2H-MoS2:Se (P63/mmc, [Se] = 3.7×10²⁰ cm⁻³, 1% of S sites), bulk layered structure, periodically repeated neutral impurities, r2SCAN+rVV10 lattice of the pure host, spin-orbit coupling not included by r²SCAN on r²SCAN+rVV10 geometries (remark: the same calculation in HSE06 missed its lab check) → calculated ΔEg on doping (host-like band edges) -0.004 eV
reaction of Al(CH3O)2F with CH3OH to form Al(CH3O)3 and HF in the gas phase by PBE0-D3(BJ)//ωB97X-D3(BJ) → enthalpy of reaction at 298 K 46.6 kJ/mol
a-Ga2O3, Ga atom (bonded to 6 O; 2.61 Å from the defect) at interstitial H (charge -1; as a hydroxyl; nearest metals Ga at 2.5 Å, Ga at 2.6 Å, Ga at 2.9 Å, Ga at 3.2 Å and Ga at 3.2 Å) by r²SCAN (remark: not checked against measurements; a learned potential made the glass; it may ionize in a larger cell; metals trap two of the electrons; without the cell's charged background, about 0.2 eV higher per unit of positive charge; with the core hole its sign may differ) → initial-state chemical shift of the Ga 1s binding energy from its mean in the defect-free film -0.52 eV, initial-state Ga 1s core-level binding energy shift relative to the same atom in the defect-free structure -0.12 eV
reaction Ru(C6H6)(chd)* → Ru(cyclo[CCHCHCHCHCH])(chd)* + H* on Al-terminated RuAl(100) precovered with 14.9 Al per nm², 1.61 nm² cell, chd: 1,3-cyclohexadiene by optB88-vdW//rev-vdW-DF2 (remark: the same calculation in rev-vdW-DF2 missed its lab check on clean surfaces' barriers; the layer is metastable; it binds differently on the clean surface) → ΔETS relative to the clean surface (gas-phase reference for both) 0.16 eV
reaction Si2H6* → 2 SiH3* on Ni/Si-terminated NiSi(111) precovered with 0.6 iPr-dad per nm², 1.54 nm² cell, iPr-dad: 1,4-diisopropyl-1,4-diazabutadiene by rev-vdW-DF2 → d(Si–Si) at the saddle point for the bond being cleaved 2.68 angstrom, ν_imag of the transition state (magnitude, slab frozen) 148 cm⁻¹, net adsorbate charge at the transition state from Bader analysis -0.15 e, ZPE correction to the forward barrier -0.05 eV
substitutional N on an O site near the amorphous HfO2/amorphous InGaZn4O7 interface, 0.7 Å deep in the a-HfO2 layer measured from interface 2, bonded to 3 Hf by r²SCAN (remark: one site in one model; includes a wider rearrangement of the stack; not converged with the cell's size; its depth differs with its charge; the same calculation in HSE06 missed its lab check) → effective Hubbard correlation energy U of the defect at charge +2 -0.36 eV
the reaction SiH3CH3* → CH3* + SiH3* on Si-terminated IrSi(011) (axes b < a < c) precovered with 5.1 F per nm², 1.57 nm² cell by RPBE//rev-vdW-DF2 (remark: not checked against measurements; it may split as it lands) → ΔEr (each adsorbed species calculated separately) -0.25 eV
ALD cycle of NiCp(NO) then N2H4 depositing Ni thermally on Ni(111), doses: 10 Pa for 2 s then 100 Pa for 10 s, with 5 s purges by a mean-field microkinetic model on r²SCAN+rVV10//rev-vdW-DF2 (worse than guessing on published processes) (remark: this model missed its lab check; the model has no sink for the precursor's carbon, so any that stays limits growth; saturation is unsure, as dense layers rebuild the surface; self-limited growth, with solid C favoured) → net GPC (Ni, 300 °C) 0.67 atoms/nm²
gaseous AlMe(OH), name: hydroxo(methyl)aluminium by binary-encounter-Bethe (BEB) theory on Hartree-Fock orbitals with an ωB97M-V threshold (remark: this method missed its lab check) → peak total electron-impact ionisation cross-section 8.00 Å²
(111) face of bare rhodium, ordered monolayer of the carboxylic acid C3H6O2 (R-COOH → RCOO* + ½ H2, R = ethyl), surface density 4.6 molecules per nm², 2 in each cell by optB88-vdW on rev-vdW-DF2 geometries (remark: not checked against measurements; noisy by about 0.05 eV) → surface work function prior to functionalisation 5.47 eV
layer of atomic F on the Si-terminated C49-TiSi2(021) surface, axes a < c < b, 9.8 F atoms/nm² by RPBE on rescaled rev-vdW-DF2 geometries (remark: the same calculation in rev-vdW-DF2 missed its lab check on pure metals; the real surface would probably be partly covered by its own adatoms) → E_ads per F atom vs. gas-phase HF − ½ H2, negative when exothermic -1.05 eV
a-In–Ga–Zn–O with cation ratio In:Ga:Zn = 1:2:1, Ga atom (with a share of the trapped electrons; neighbours O at 1.89, 1.93 and 1.96 Å; nearest metal Ga at 2.44 Å; 1.55 Å from the defect) at an O vacancy (charge 0; the missing O was bonded to 2 Ga and 1 Zn; nearest metals Ga at 1.6 Å, Ga at 1.9 Å, Zn at 2.6 Å, Ga at 3.0 Å and Ga at 3.1 Å) by HSE06 on r²SCAN geometries (remark: such values missed their lab check; a learned potential made the glass; the sign means little, as η is near 1) → ⁷¹Ga QCC (C_Q) -21.6 MHz, η (EFG) 0.90
otherwise bare (001) surface of tetragonal β-Mo2N-type W2N with adsorbed MoO2Cl2, molecular adsorbate, areal density 0.68 nm⁻² by r²SCAN+rVV10 (remark: the surface is metastable, as it has a lower form) → surface deformation energy 0.76 eV, E_def(adsorbate) 5.31 eV, interaction energy between the distorted adsorbate and distorted surface -13.02 eV, non-local dispersion part of the adsorption energy -0.71 eV, ΔZPE of adsorption 0.04 eV, maximum harmonic frequency of the adsorbate 699 cm⁻¹
Si (Fd-3m, cubic), Hf_Si at the extrinsic Frank partial, Burgers vector 1/3⟨111⟩, line along ⟨110⟩, fault plane (111), core structure: 5/7 ring, with every atom fourfold, one defect per 15.4 Å of line by dielectric-dependent r²SCAN hybrid on r²SCAN geometries (remark: the same calculation in r2SCAN missed its lab check) → binding energy to the dislocation in charge state 0 (positive = attractive) 2.15 eV
Zr(NMe2)4 adsorbed on bare Pt(111), coverage 0.94 per nm², intact by r²SCAN+rVV10 → surface deformation energy 0.27 eV, E_def(adsorbate) 2.83 eV, interaction energy between the distorted adsorbate and distorted surface -7.40 eV, non-local dispersion part of the adsorption energy -1.45 eV
wurtzite-phase Al0.86B0.14N (0001) layer between two grounded Ti (0001) contacts, 8 cation layers, zigzag-chain ordered alloy, hcp Ti lattice-matched to the film, monodomain, layer 1 at the interface at the tail of P by r²SCAN+rVV10 (remark: not checked against measurements; an electrode reconstructed; an interface reacted) → local cation–anion polar displacement normal to the interface at cation plane 1 1.02 angstrom, local cation–anion polar displacement normal to the interface at cation plane 2 0.55 angstrom, local cation–anion polar displacement normal to the interface at cation plane 3 0.56 angstrom, local cation–anion polar displacement normal to the interface at cation plane 4 0.56 angstrom, local cation–anion polar displacement normal to the interface at cation plane 5 0.56 angstrom, local cation–anion polar displacement normal to the interface at cation plane 6 0.56 angstrom
hexagonal La2O3 (P-3m1, trigonal), substitutional Bi on the La site by G₀W₀@r²SCAN + r²SCAN relaxation energies (remark: spin-orbit coupling matters here, and is left out; r2SCAN misplaces the host's 4f levels; the host's gap may be too narrow; not converged with the cell's size; not checked against measurements) → (2−/4−) transition level above the valence band 4.30 eV
NH2 on Cl-terminated Ge(111), all top-layer Ge dangling bonds capped by Cl, molecular adsorbate, areal density 0.80 nm⁻² by RPBE-D3//r²SCAN+rVV10 (remark: not checked against measurements; distant slab atoms move, so it may depend on the cell's size) → binding energy to the surface (negative if bound) -0.79 eV
reaction 1/2 [CoCl2]2(g) + 5 SiH3Cl(g) → CoSi2(s) + 1/2 SiCl4(g) + 5/2 SiCl2(g) + 15/2 H2(g) by ωB97M(2) with measured sublimation enthalpies and rev-vdW-DF2's formation energy of the solid (remark: the same calculation in ωB97M-V missed its lab check) → ΔrH(298 K) 0.14 eV
the gas-phase abstraction Rh(EtCp)(CO)2 + Br → Rh(cyclo[C(CHCH3)CHCHCHCH])(CO)2 + HBr by ωB97X-D3(BJ) → net atomic charge of Rh in the first product by Hirshfeld partitioning 0.21 e, interatomic distance R(Br-H) of the newly created bond in the second product 1.42 angstrom, BO_Mayer(Br–H) of the new bond in product 2 0.99, Hirshfeld charge of the bromine atom in the second product -0.10 e
Me-amd* + O* → CH3NC(CH3)NCH2* + OH* over the Co(0001) slab, Me-amd: N,N'-dimethylacetamidinate by harmonic transition-state theory on rev-vdW-DF2 (remark: this method missed its lab check on barriers) → log10(kf/s⁻¹) at 200 °C, per site at unit coverages 1.3, log10(kf/s⁻¹) at 300 °C, per site at unit coverages 3.4, log10(kf/s⁻¹) at 400 °C, per site at unit coverages 4.8, log10 of the reverse rate constant in s⁻¹ at 300 °C, per site at unit coverages 4.6
bare, unpassivated (001) surface of the monoclinic polymorph of HfO2, surface Hf atom (bonded to 6 O, and to F of the adsorbate; 1.0 Å below the adsorbate-free surface's top heavy atom) beside reacted ClF3 (split into ClF (on O) and 2 × F (on Hf)), surface coverage 0.95 nm⁻² by HSE06 ΔSCF on r²SCAN+rVV10 geometries (remark: its lab check passed, but had no case like this; the surface is metastable, as it has a lower form; other products may be lower; less sure for a transition metal in a compound) → Hf 4f7/2 CLS relative to the substrate component -0.02 eV
tetragonal (P42/nmc) Hf0.5Zr0.5O2 with Sc on 3.12% of the cation sites and H on 1.56% of the anion sites, stress-free, one quasi-random Zr16Hf15ScO63H cell by r²SCAN+rVV10 → crystal volume per cation-sublattice site 33.20 Å³
the reaction Co(iPr-dad)2* → Co(CH3CH(CH3)NCHCNCH(CH3)CH3)(iPr-dad)* + H* on Co/Si-terminated CoSi(100) precovered with 0.6 iPr-dad per nm², 1.56 nm² cell, iPr-dad: 1,4-diisopropyl-1,4-diazabutadiene by harmonic transition-state theory on r²SCAN+rVV10//rev-vdW-DF2 (remark: the same calculation in rev-vdW-DF2 missed its lab check on clean surfaces' barriers; the energy of spin polarization is rev-vdW-DF2's; the slab's lower magnetic state isn't used; may be too fast, as any rise to the separated fragments isn't counted) → log10 of the forward rate constant in s⁻¹ at 200 °C 8.5, log10 of the forward rate constant in s⁻¹ at 300 °C 9.3, log10 of the forward rate constant in s⁻¹ at 400 °C 9.9
NiAl (Pm-3m), in tension along [210], other stresses relaxed by r²SCAN → [001] lateral strain at a longitudinal tensile strain of 15% -6.5 %, [001] lateral strain at a longitudinal tensile strain of 17.5% -7.3 %, [001] lateral strain at a longitudinal tensile strain of 20% -8.1 %, [001] lateral strain at a longitudinal tensile strain of 22.5% -8.7 %, [001] lateral strain at a longitudinal tensile strain of 25% -9.2 %, [001] lateral strain at a longitudinal tensile strain of 27.5% -9.5 %
ZrO2 in the tetragonal P42/nmc structure with Zn replacing 3.12% of the cations, charge-balanced by vacancies on 1.56% of the O sites, on a (001) polar-phase template at 0% epitaxial strain, in its own energetically favored orientation, one Zr31ZnO63 quasirandom configuration by HSE06 on r²SCAN+rVV10 geometries (remark: the same calculation in r2SCAN+rVV10 missed its lab check) → energy difference from the polar Pca2_1 film, E − E_film(Pca2_1) 23.1 meV per formula unit
fluorinated bixbyite In2O3(111), with 3.4 bridging F per nm², surface In atom (bonded to 5 O, and to Cl of the adsorbate; 1.6 Å below the adsorbate-free surface's top heavy atom) beside reacted HCl (split into Cl (on In) and H (on O)), coverage 0.56 per nm² by r²SCAN ΔSCF on r²SCAN+rVV10 geometries (remark: its lab check passed, but had no case like this; its calibration, in a metal, may not carry over; other products may be lower) → EB(In 3d5/2) (adsorbate-free surface E_vac = 0, calibrated to one experimental line) 450.72 eV
a free-standing (10-10) film of 6 cation layers cut from wurtzite (P63mc) ZnO, 2×1 cell, bare, doped with 1 In for Zn and 1 N for O per 34 Å² cell, dopants in the middle layers by r²SCAN+rVV10 (remark: not checked against measurements) → minimum separation d_min between indium and nitrogen atoms 2.08 angstrom, mean Δ(bond vector) far from dopants 0.02 angstrom
bond-breaking step that turns adsorbed SiFI2 into adsorbed SiI2 plus fluorine adatom on Si/Ti-terminated Ti5Si3(0001) by RPBE//rev-vdW-DF2 (remark: not checked against measurements; the program warned about an electronic state) → ΔEr (each adsorbed species calculated separately) -1.04 eV
a-In–Ga–Zn–O with cation ratio In:Ga:Zn = 1:3:6, Ga atom (bonded to 4 O; 3.43 Å from the defect) at two interstitial H from a split H2 (charge 0; as one H on metal and a hydroxyl; the metals nearest to either H are Zn at 1.7 Å, Zn at 1.8 Å, Ga at 2.3 Å, Zn at 2.5 Å and In at 2.7 Å) by r²SCAN (remark: not checked against measurements; a learned potential made the glass; with the core hole its sign may differ) → initial-state chemical shift of the Ga 1s binding energy from its mean in the defect-free film 0.07 eV, initial-state Ga 1s core-level binding energy shift relative to the same atom in the defect-free structure -0.19 eV
HfF4(100), ligand transfer F* + SiCl3(CH3) → Cl* + SiFCl2(CH3), which hands Cl to a top Hf atom (originally bonded to 6 F), 1.52 nm² cell by transition-state theory on RPBE//r²SCAN+rVV10 (remark: r2SCAN+rVV10 missed its lab check on barriers) → log10 of the rate of passing over the activation barrier in s⁻¹ per available site, gas reactant at 1 Torr, 150 °C -16.8, log10 of the rate of passing over the activation barrier in s⁻¹ per available site, gas reactant at 1 Torr, 250 °C -13.6, log10 of the rate of passing over the activation barrier in s⁻¹ per available site, gas reactant at 1 Torr, 350 °C -11.4
amorphous In-Ga-Zn oxide (In:Ga:Zn = 3:1:2), H atom (neighbours In at 1.98 Å (which has 4 O), In at 2.08 Å (5 O); nearest O at 2.53 and 2.58 Å) at an O vacancy with one H 3.3 Å away (charge -1; as H on metal; the missing O was bonded to 3 In and 1 Zn; the metals nearest to the vacant site are In at 1.7 Å, In at 2.1 Å, In at 2.5 Å, In at 2.7 Å and Zn at 3.7 Å) by LAK on r²SCAN geometries (remark: such values missed their lab check, which had only other elements; a learned potential made the glass; it may ionize in a larger cell; metals trap two of the electrons, and in HSE06 such forms are almost never as stable as charge +1) → ²H C_Q 0.038 MHz, η (EFG) 0.14